Computed values

We ran r2SCAN+rVV10 on a surface Zn atom (bonded to 3 O, and to Cl of the adsorbate; level with the adsorbate-free surface's top heavy atom; one of 3 alike) beside the adsorbed product of the step SiCl3* → SiCl2* + Cl* (earlier: Si2Cl6 dissociates at its bond to SiCl3; SiCl3 = trichlorosilyl) on wurtzite (B4) ZnO with a bare (10-10) surface (coverage 0.75 per nm²) (remark: the product may have lower forms) and found that its shortest bond length Zn-O is 1.87 Å, its longest bond length Zn-O is 2.06 Å and its bond length Zn-Cl (to the adsorbate) is 2.36 Å.